## ordered AlP$_{0.2}$As$_{0.8}$ (I-4m2, #119), in the unit cell of Ga$_5$PAs$_4$
LAK results
directionally averaged hole effective mass (harmonic mean): 0.300 m_0